First-principles data

- barium palladium copper phosphide (Ba$_2$PdCuP$_2$) in P$\bar{6}$m2, no. 187, (11$\bar{2}$0) slab, 4.2-Å-thick slab: GAM work function 2.7 eV
- lanthanum palladium copper germanide (La$_2$PdCuGe$_2$) in P$\bar{6}$m2, no. 187, (11$\bar{2}$0) slab, 6.4-Å-thick slab: r2SCAN work function 3.6 eV
- scandium iridium arsenide (Sc$_6$IrAs$_2$) in P$\bar{6}$2m, no. 189, (10$\bar{1}$0) slab, 19.0-Å-thick slab: r2SCAN+D3(BJ)-ATM+SOC work function 3.1 eV
- ThPt$_2$ intermetallic in I4/mmm, no. 139, (100) slab, 4.1-Å-thick slab: r2SCAN (remark: doubtful) work function 3.9 eV
- (100)-oriented Ga$_2$SbS$_4$ surface in I4/m, no. 87, 14.4-Å-thick slab: rMS-RPBEl work function 5.5 eV
- Mg5Zn4Al4 in I4/m, (101) surface, 7.6 Å film: PBEsol work function 3.9 eV
- RhCu$_4$Al$_5$ intermetallic in P4/m, no. 83, (110) slab, 18.6-Å-thick slab: PBEsol work function 4.3 eV
- nickel germanide (NiGe$_4$) in P4/nbm, no. 125, (101) slab, 7.6-Å-thick slab: N12 work function 4.0 eV